{"compound": "Cu3WSbSe3", "space_group": "#160", "method": "HSE06", "calculated least direct gap [eV]": 1.75, "calculated band gap with spin-orbit coupling [eV]": 1.19}
{"compound": "Mn2Ir3Ge2", "space_group": "#71", "method": "r2SCAN", "density [g/cm³]": 13.79, "cohesive energy [eV/atom]": 5.36, "states at Fermi level [per eV per atom]": 0.315}
{"compound": "ordered In0.5Al0.5As", "space_group": "#160", "system": "(01-18) surface plane", "method": "r2SCAN+rVV10", "surface energy [J/m2]": 0.80}
{"compound": "HoScSe", "space_group": "#129", "method": "a learned potential, on a structure that the potential relaxed and DFT didn't", "volume by a learned potential, on a structure that it relaxed and DFT didn't [Å³ per atom]": 24.10, "formation energy by a learned potential, on a structure that it relaxed and DFT didn't [eV per atom]": -1.310, "energy above rivals by a learned potential, on a structure that it relaxed and DFT didn't [meV per atom]": 33}
{"compound": "LiBiSc2Mo6O24", "space_group": "#4", "method": "r2SCAN", "density [g/cm³]": 3.58, "energy above competing phases [meV/atom]": 68, "cohesive energy [eV/atom]": 5.58}
{"compound": "W3Se10", "space_group": "#5", "method": "HSE06", "calculated band gap [eV]": 1.87}
{"compound": "C14 Laves phase Mg2Cu3Si", "system": "(11-23) surface plane", "method": "r2SCAN", "surface energy [J/m2]": 1.44}
{"compound": "Fe2Mo3O12", "space_group": "#2", "method": "r2SCAN+U+rVV10", "volume [Å³/atom]": 14.5}